{"compound": "the gas-phase ligand exchange SiH3I + BH3 → SiH4 + BH2I", "method": "ωB97X-D3(BJ)", "molar activation entropy from infinitely separated reactants along the singlet reaction path at 1 bar and 298 K [J/(mol K)]": -138.5, "zero-point vibrational energy contribution to the enthalpy of activation from separated reactants along the singlet path [kJ mol⁻¹]": 13.5}
{"compound": "gas-phase reaction MoO2Br2 + Si(NH2)4 → MoO2(NH2)Br + SiBr(NH2)3", "system": "second reactant: a molecular model of an amino group; surface modeled: silicon nitride", "method": "ωB97X-D3(BJ) (ωB97X-V for some structures)", "remark": "another of the model's groups binds in the highest saddle, which may lie too low", "molar activation entropy from infinitely separated reactants along the singlet reaction path at 1 bar and 298 K [J/(mol K)]": -202.5, "zero-point vibrational energy contribution to the enthalpy of activation from separated reactants along the singlet path [kJ mol⁻¹]": 12.3}
{"compound": "gas-phase protolysis SiH(N(CH3)2)3 + CH3OH → SiH(N(CH3)2)2(OCH3) + HN(CH3)2", "method": "ωB97X-D3(BJ)", "molar activation entropy from infinitely separated reactants along the singlet reaction path at 1 bar and 298 K [J/(mol K)]": -178.9, "zero-point vibrational energy contribution to the enthalpy of activation from separated reactants along the singlet path [kJ mol⁻¹]": -0.4}
{"compound": "gas-phase HF activation by Ru(C6H6) through oxidative addition to yield RuH(C6H6)F", "method": "ωB97X-D3(BJ) (ωB97X-V for some structures)", "entropy of activation along the spin-triplet route from free reactants at 298 K (1 bar standard state) [J/(mol K)]": -95.1, "vibrational zero-point energy of the triplet transition state relative to that of the isolated reactants [kJ mol⁻¹]": -5.7}
{"compound": "the gas-phase protolysis MoI4 + CH3CH(CH3)OH → Mo(CH3CH(CH3)O)I3 + HI", "method": "ωB97X-D3(BJ)", "entropy of activation along the spin-triplet route from free reactants at 298 K (1 bar standard state) [J/(mol K)]": -170.3, "vibrational zero-point energy of the triplet transition state relative to that of the isolated reactants [kJ mol⁻¹]": -12.9}
{"compound": "the gas-phase reaction Al(CH3CH(CH3)O)(CH3)2 + Si(NH2)(OSiH3)3 → Al(CH3CH(CH3)O)(CH3)(NH2) + Si(CH3)(OSiH3)3", "system": "second reactant: a molecular model of an amino group on oxide; surface modeled: silicon oxynitride", "method": "ωB97X-D3(BJ)", "molar activation entropy from infinitely separated reactants along the singlet reaction path at 1 bar and 298 K [J/(mol K)]": -279.4, "zero-point vibrational energy contribution to the enthalpy of activation from separated reactants along the singlet path [kJ mol⁻¹]": 14.7}
{"compound": "gas-phase reaction Hf(CH3O)(MeCp)2(CH3) + cyclo[OSiH2OSiH2OSiH2] → Hf(OSiH2OSiH2OSiH2OCH3)(MeCp)2(CH3)", "system": "second reactant: a molecular model of a siloxane ring of three Si; surface modeled: silica", "method": "ωB97X-D3(BJ)", "molar activation entropy from infinitely separated reactants along the singlet reaction path at 1 bar and 298 K [J/(mol K)]": -237.8, "zero-point vibrational energy contribution to the enthalpy of activation from separated reactants along the singlet path [kJ mol⁻¹]": 15.8}
{"compound": "gas-phase protolysis MoH2(EtCp)2 + HCl → MoH(EtCp)2Cl + H2", "method": "ωB97X-D3(BJ)", "molar activation entropy from infinitely separated reactants along the singlet reaction path at 1 bar and 298 K [J/(mol K)]": -140.7, "zero-point vibrational energy contribution to the enthalpy of activation from separated reactants along the singlet path [kJ mol⁻¹]": 3.2}
{"compound": "WOF4 + HBr → W(OH)BrF4 (addition, gas phase)", "method": "ωB97X-D3(BJ)", "molar activation entropy from infinitely separated reactants along the singlet reaction path at 1 bar and 298 K [J/(mol K)]": -141.1, "zero-point vibrational energy contribution to the enthalpy of activation from separated reactants along the singlet path [kJ mol⁻¹]": -0.5}
{"compound": "gas-phase ligand exchange Ti(N(CH3)2)3Cp + SiH2Cl2 → Ti(N(CH3)2)2CpCl + SiH2ClN(CH3)2", "method": "ωB97X-D3(BJ)", "molar activation entropy from infinitely separated reactants along the singlet reaction path at 1 bar and 298 K [J/(mol K)]": -233.3, "zero-point vibrational energy contribution to the enthalpy of activation from separated reactants along the singlet path [kJ mol⁻¹]": 16.0}
{"compound": "gas-phase conversion of SiHF3 to SiH2F2 via protonolysis by H2 with release of HF", "method": "ωB97X-D3(BJ)", "molar activation entropy from infinitely separated reactants along the singlet reaction path at 1 bar and 298 K [J/(mol K)]": -103.8, "zero-point vibrational energy contribution to the enthalpy of activation from separated reactants along the singlet path [kJ mol⁻¹]": 11.8}
{"compound": "gas-phase protolysis Ti(CH3)(NH2)Cp2 + NH3 → Ti(NH2)2Cp2 + CH4", "method": "ωB97X-D3(BJ)", "molar activation entropy from infinitely separated reactants along the singlet reaction path at 1 bar and 298 K [J/(mol K)]": -146.7, "zero-point vibrational energy contribution to the enthalpy of activation from separated reactants along the singlet path [kJ mol⁻¹]": -2.9}